Simulation summary

## SnSi₃Ge₆ (Cm), pressure: 2 GPa
GFN1-xTB (tight binding) results
volume: 23.7 Å³/atom

## wurtzite cadmium monosulfide, ε_[0001] = -1%, uniaxial
r²SCAN results
energy relative to the unstrained cell: 0.490 meV/atom
uniaxial stress, positive in tension: -0.622 GPa